Calculated properties

Crystal & System & Functional & Remark & Total energy relative to the AbBcA BaCcB stacking [meV per unit cell] & Vertical separation between the closest atomic planes of neighboring layers [Å] & Dipole potential step (upper vacuum relative to lower vacuum) [mV] \\
\hline
a bilayer of α-In2Se3 (fourfold side up) on α-In2Se3 (fourfold side down) with its upper layer shifted 5/12 of the cell's long diagonal from AbBcA AcBbA stacking & at +4% biaxial strain, sites lettered from the bottom, anions in capitals, AbBcA BaCcB is at 1/3 & r²SCAN+rVV10 & not checked against measurements & 15.03 & 3.026 & 16.5 \\